Calculated properties

compound & case & method & remark & segregation energy from the Cu lattice interior, most stable bulk site as reference (negative = stable segregation) [eV] \\
\hline
F diffusion along the coincidence interface of Cu(111) with N-terminated WC-type TaN(0001) & 4:3 surface unit cells, twist angle 30°, in-plane strain in TaN of -0.6% and -0.6% & PBEsol & the same calculation in r2SCAN missed its lab check; an idealized interface; some host atoms leave their sites in the lowest form & -0.62 \\
diffusive transport of germanium along the Σ3[1$\bar{1}$0](111) symmetric tilt GB in copper (fcc) & - & PBEsol & the same calculation in r2SCAN missed its lab check & -0.01 \\